DFT results

| Compound | Space group | Method | Result |
|---|---|---|---|
| monoclinic InGaSTe₂ | No. 9 | r²SCAN | ⟨dNN⟩ for In 2.426 Å |
| monoclinic In₃GaNP₂As | No. 6 | r²SCAN | ⟨dNN⟩ for In 2.333 Å; ⟨dNN⟩ for Ga 1.960 Å |